Calculated properties

cubic Mn3SnN (space group Pm-3m) by DFT-PBEsol → electronic DOS in a window of about ±0.4 eV centered on the Fermi energy 0.933 states/eV per atom, spin polarisation of the electronic states near the Fermi level -20.91 %, largest local magnetic moment (spin contribution) 0.798 μ_B; vs observed: Mn3SnN (T1 tetragonal (c/a > 1)): ordered moment 3.5 μB (for Mn, Mn(III) site, approximate, preliminary data, neutron diffraction)
hexagonal Ti2Si (10-10) surface (space group P6_3/mmc), thickness t = 11.4 Å by HSEsol → E_vac − EF 4.17 eV
monoclinic Ti4Mo3 (010) surface (space group Cm), thickness t = 4.7 Å by DFT-r2SCAN → average distance from each atom to its closest neighbor 2.558 Å, distance between the top and bottom atomic planes of the slab 3.062 Å, minimum interatomic distance 2.451 Å
Ca2SnO4 (space group Pbam), P substituting for Sn, 1 in 4 by SCAN+rVV10 (remark: doubtful: it includes the strain energy of another functional's geometry) → energy of substitution 1.79 eV
monoclinic La2AgP2O (space group C2/m) by DFT-HSE06 → unit cell dimension a 15.21 Å, cell parameter along the b axis 4.341 Å, lattice parameter c 10.16 Å, volumetric mass density 6.091 g cm⁻³, average distance from each atom to its closest neighbor 2.398 Å, cell angle beta (conventional cell) 131.1 °
RuRhNi2Al4 (space group P4/mmm), Cu substituting for Ru, 1 in 4 by DFT-r2SCAN → energy of substitution 1.05 eV
MoTe2 (space group P21/m), sheet, 1 layer by rev-vdW-DF2 → cleavage energy Ecl 0.35 J m⁻²
rhombohedral TlTaF6 (space group R-3) by TASK → calculated largest gap near EF 6.192 eV, calculated HOMO-LUMO energy gap ΔEHL 6.192 eV
L12 Ni3Sn (space group Pm-3m), Ta at the Sn position (Ta_Sn), 1 out of 8 by DFT-HSE06 → electronic DOS in a window of about ±0.4 eV centered on the Fermi energy 0.278 states/eV per atom
orthorhombic LuNiGa2 (space group Cmcm) by DFT-PBEsol → bulk elastic modulus 113 GPa
tetragonal Rh3CoNi12 (space group P4/mmm) by PBEsol+DMFT → maximum long-time d-shell magnetic moment in the paramagnetic phase 1.509 μ_B, largest instantaneous d-shell magnetic moment 1.838 μ_B
trigonal Ni3Cu2Ga (11-20) surface (space group P-3m1), thickness t = 7.9 Å by DFT-HSE06 (remark: doubtful: it includes the strain energy of another functional's geometry) → specific surface energy 1.71 J m⁻²
hexagonal Ti4BiN2S (space group P-6m2), Zr at the Ti position (Zr_Ti) (site 1 of 2), 1 out of 16 by AM05 (remark: doubtful: it includes the strain energy of another functional's geometry) → energy of substitution 0.07 eV
trigonal Ga5AlN5As (space group P3), neutral vacant Ga site (Va_Ga) (site 3 of 3), calculated in a cell of 36 atoms by PBEsol+SOC → calculated largest gap near EF 1.257 eV, calculated HOMO-LUMO energy gap ΔEHL 0.000 eV
Ta3Mn3Co3Al2Ga (space group Imm2) by DFT-HSE06 (remark: doubtful: it includes the strain energy of another functional's geometry) → heat of formation 0.01 eV per atom
orthorhombic copper molybdate (110) surface (space group Cmcm), thickness t = 9.6 Å by DFT-r2SCAN → conduction band minimum below the vacuum level 5.14 eV